First-principles data

When La3Y2Sb3 [P63/mcm] is calculated with r²SCAN+rVV10, the N_5d(E_F) of La in states/(eV·La atom) is 0.93, the N_4f(E_F) of La in states/(eV·La atom) is 0.074, the N_4d(E_F) of Y in states/(eV·Y atom) is 1.12, the N_5s(E_F) of Sb in states/(eV·Sb atom) is 0.007 and the N_5p(E_F) of Sb in states/(eV·Sb atom) is 0.081.
When Hf2Ni2Sn [P4/mbm] is calculated with r²SCAN, the product of resistivity and electron mean free path along the least favourable axis is 39.2 ×10⁻¹⁶ Ω m².
When Cu3(SeO3)2Cl2 [No. 12] is calculated with r²SCAN+U+rVV10, the total magnetic moment per atom is 0.00 μ_B/atom.
When dicesium sulfide [No. 62] is calculated with r²SCAN+rVV10, the density of states effective mass for electrons is 0.34 m0, the effective DOS N_c (T = 300 K) is 5.1e+18 per cm³, the energy separation to the next conduction band is 0.08 eV, the effective hole mass is 2.3 m0, the density-of-states mass m_d* for holes is 3.6 m0 and the effective valence band density of states (300 K) is 1.7e+20 per cm³.